Simulation summary

compound & case & method & remark & result \\
\hline
dissociation step *CH$_{3}$C(CH$_{2}$)NC(CH$_{3}$)N → *CH$_{3}$C(CH$_{2}$)N + *CH$_{3}$CN on the (111) facet of Cu & - & rev-vdW-DF2 & this method missed its lab check & activation energy from the adsorbed reactant 1.19 eV \\
elementary step CCHCHCHC* → CHCHCHC* + C* over Rh(111) in the presence of 4.0 preadsorbed N* per nm² & simulation cell of 1.01 nm² in the surface plane & rev-vdW-DF2 & this method missed its lab check on clean surfaces' barriers & activation energy from the adsorbed reactant 1.76 eV; E$_{TS}$(covered) − E$_{TS}$(clean), both relative to the gas phase 0.70 eV \\
SiF$_{3}$I(ads) → SiF$_{3}$(ads) + I(ads) on Ni-terminated δ-Ni$_{2}$Si(100) (axes b < a < c) & - & optB88-vdW//rev-vdW-DF2 & the same calculation in rev-vdW-DF2 missed its lab check; DFT didn't follow the whole path & activation energy from the adsorbed reactant 0.33 eV; saddle-point energy with respect to the gaseous reactant -0.52 eV \\
BBr$_{3}$* → BBr$_{2}$* + Br* on Mo(110) & - & RPBE//rev-vdW-DF2 & the saddle is mainly another motion than the bond's breaking; a reactant or product has no intact minimum & activation energy from the adsorbed reactant 0.12 eV; saddle-point energy with respect to the gaseous reactant 0.16 eV \\